Calculated properties

Compound	Theory	Remark	E_f [CH₄(g)/H₂O(g)/H₂(g) reference] [eV]
CH₃C(C)(O)O/Ir(100) adsorption system	r2SCAN+rVV10//rev-vdW-DF2	the same calculation in rev-vdW-DF2 missed its lab check	3.83